the second transition state in the aqueous cleavage of the W-N bond of WO2(OH)-NHWO2OH (a cluster model of the oxidised surface of a nitride of W) by F⁻ (3 further explicit waters, etchant at 1 mol/L, a path on which the metal first binds the new group; at this point: W-N breaks) was studied in B3LYP-D4/C-PCM, where its W-N distance (bond to the leaving group) equals 3.514 Å and its magnitude of the imaginary frequency equals 80 cm-1.
the transition state of the gas-phase silylation W((CH3)3CN)2(N(CH3)2)2 + SiH4 → W((CH3)3CN)2(N(CH3)2)(SiH3) + HN(CH3)2 (on the singlet potential energy surface) was studied in ωB97X-D3(BJ), where its W-N distance (breaking bond) equals 2.11 Å, its W-N Mayer bond order (breaking bond) equals 0.66, its H-Si distance (breaking bond) equals 2.00 Å, its H-Si Mayer bond order (breaking bond) equals 0.55, its W-Si distance (forming bond) equals 3.69 Å and its W-Si Mayer bond order (forming bond) equals 0.22.